When Si2H6 adsorbed on Ir(111) already carrying 11.6 F adatoms per square nanometre (surface cell area 1.03 nm²) is calculated with rev-vdW-DF2 (remark: a pose with a barely broken bond is lower; an adsorbate has partly split; an adsorbed state may be short-lived; it may split as it lands), the shortest bond from adsorbate Si to surface Ir is 2.42 Å, the shortest bond from adsorbate H to surface Ir is 1.64 Å, the longest Si-H bond length within the adsorbate is 1.82 Å and the Si-Si bond length within the adsorbate is 2.73 Å.
We ran rev-vdW-DF2 on cyclo[C(CH2CH3)(Si)CHCHCHCH] on Si-terminated IrSi(011) (axes b < a < c) and found that its shortest bond from adsorbate Si to surface Ir is 2.32 Å, its shortest bond from adsorbate Si to surface Si is 2.75 Å, its shortest bond from adsorbate C to surface Si is 1.96 Å, its longest C-C bond length within the adsorbate is 1.57 Å and its C-Si bond length within the adsorbate is 1.98 Å.